First-principles data

1. V_O point defect at the 180° DW on (010) in o-Hf₀.₅Zr₀.₅O₂ (Pca2_1), wall retaining the tetragonal pattern and polar-layer alignment, layer-by-layer cation order along [001], q = +2, defect at reduced coordinates (0.25, 0.25, 0.25) of the nonpolar parent structure, 4-fold oxygen site, 53 Å² of wall per defect: r2SCAN on r2SCAN+rVV10 geometries (remark: not checked against measurements; uncorrected for its images' field, which can attract the wall) absolute energy difference between the two domains 0.073 eV
2. Y on the Hf sublattice paired with a missing O atom at the 180° ferroelectric domain wall on (010) in polar orthorhombic (Pca2₁) HfO₂, with tetragonal displacements continuing across the wall and no slip of the polar layers, defect associate of charge +1 occupying (0, 0, 0) and (0.25, -0.25, 0.25) in reduced coordinates of the nonpolar parent, 3-fold coordinated oxygen site, 53 Å² of wall per associate: r2SCAN+rVV10 (remark: not checked against measurements; uncorrected for its images' field, which can attract the wall) absolute energy difference between the two domains 0.078 eV
3. hydrogen ion (proton) bound to O at the 180° ferroelectric domain wall on (100) in polar orthorhombic (Pca2₁) ZrO₂, tetragonal motif maintained across the boundary, polar layers not offset, defect with charge +1 at (0.25, 0.75, 0.25) in the paraelectric parent cell, O site in 3-fold coordination, 51 Å² of boundary per defect: r2SCAN on r2SCAN+rVV10 geometries (remark: not checked against measurements; uncorrected for its images' field, which can attract the wall) absolute energy difference between the two domains 0.008 eV
4. La on the Hf sublattice paired with a missing O atom at the 180° ferroelectric domain wall on (100) in polar orthorhombic (Pca2₁) Hf₀.₅Zr₀.₅O₂, tetragonal pattern of opposite sign on the two sides, aligned polar layers, cation types alternating layer by layer along c, two-site defect carrying charge +1 at (0, 0, 0) and (0.25, -0.25, -0.25) in the high-symmetry nonpolar cell, 3-coordinate O position, 1 defect per 51 Å² of DW: r2SCAN+rVV10 (remark: not checked against measurements; the defect partly reverses its neighbours; the defect changes its form as the wall passes; uncorrected for its images' field, which can attract the wall) absolute energy difference between the two domains 0.234 eV
5. Al on the Hf sublattice paired with a missing O atom at the 180° ferroelectric domain wall on (110) in polar orthorhombic (Pca2₁) Hf₀.₅Zr₀.₅O₂, tetragonal pattern of opposite sign on the two sides, aligned polar layers, cation types alternating layer by layer along c, two-site defect carrying charge +1 at (0, 0, 0) and (0.25, -0.25, -0.25) in the high-symmetry nonpolar cell, 3-coordinate O position, 1 defect per 74 Å² of DW: r2SCAN+rVV10 (remark: not checked against measurements; uncorrected for its images' field, which can attract the wall; the defect changes its form as the wall passes) absolute energy difference between the two domains 0.614 eV
6. La on the Hf sublattice paired with a missing O atom at the 180° ferroelectric domain wall on (110) in polar orthorhombic (Pca2₁) HfO₂, with the tetragonal pattern reversed and the polar layers in register, charge +1, defect at (0, 0, 0) and (0.25, -0.25, 0.25) of the non-polar parent's cell, 3-fold O site, one defect per 73 Å² of wall: LDA on r2SCAN+rVV10 geometries (remark: not checked against measurements; uncorrected for its images' field, which can attract the wall) absolute energy difference between the two domains 0.000 eV
7. Al in place of Zr paired with a vacancy of O at the 180° domain wall on (100) in polar orthorhombic (Pca21) ZrO2, with the tetragonal pattern reversed and the polar layers in register, charge +1, defect at (0, 0, 0) and (0.25, -0.25, 0.25) of the non-polar parent's cell, 3-fold O site, one defect per 51 Å² of wall: PBEsol on r2SCAN+rVV10 geometries (remark: not checked against measurements; the defect changes its form as the wall passes; uncorrected for its images' field, which can attract the wall) absolute energy difference between the two domains 0.009 eV
8. Al in place of Hf at the 180° domain wall on (010) in polar orthorhombic (Pca21) HfO2, with the tetragonal pattern kept and the polar layers in register, charge -1, defect at (0, 0, 0) of the non-polar parent's cell, one defect per 53 Å² of wall: r2SCAN on r2SCAN+rVV10 geometries (remark: not checked against measurements; uncorrected for its images' field, which can attract the wall) absolute energy difference between the two domains 0.000 eV
9. N(O) substitutional point defect at the 180° domain wall with (100) wall plane in FE orthorhombic Pca2_1 Hf₀.₅Zr₀.₅O₂, wall retaining the tetragonal pattern and polar-layer alignment, layer-by-layer cation order along [001], q = -1, defect at reduced coordinates (0.25, 0.25, 0.25) of the nonpolar parent structure, 4-fold oxygen site, 51 Å² of wall per defect: r2SCAN+rVV10 (remark: not checked against measurements; uncorrected for its images' field, which can attract the wall) absolute energy difference between the two domains 0.015 eV
10. Sr(Zr) substitutional point defect at the 180° domain wall with (010) wall plane in FE orthorhombic Pca2_1 ZrO₂, tetragonal mode preserved across the wall, polar layers in registry, charge state -2, defect at (0, 0, 0) in the nonpolar parent cell, one defect per 54 Å² of wall: LDA on r2SCAN+rVV10 geometries (remark: not checked against measurements; the periodic cell distorts the wall's potential step; uncorrected for its images' field, which can attract the wall) absolute energy difference between the two domains 0.001 eV
11. Si(Hf) substitutional point defect at the 180° domain wall with (100) wall plane in FE orthorhombic Pca2_1 Hf₀.₅Zr₀.₅O₂, with the tetragonal pattern reversed and the polar layers in register, cations ordered in planes that alternate along c, charge 0, defect at (0, 0, 0) of the non-polar parent's cell, one defect per 51 Å² of wall: r2SCAN+rVV10 (remark: not checked against measurements; the defect partly reverses its neighbours) absolute energy difference between the two domains 0.018 eV
12. La on the Zr sublattice paired with a missing O atom at the 180° ferroelectric domain wall on (010) in polar orthorhombic (Pca2₁) ZrO₂, Pbca-type wall reversing the tetragonal pattern but keeping polar-layer registry, q = +1 complex involving a 3-coordinate O site, at (0, 0, 0) and (-0.25, -0.25, 0.25) in the paraelectric parent cell, one per 54 Å² of wall: r2SCAN on r2SCAN+rVV10 geometries (remark: not checked against measurements; uncorrected for its images' field, which can attract the wall; the defect changes its form as the wall passes) absolute energy difference between the two domains 0.001 eV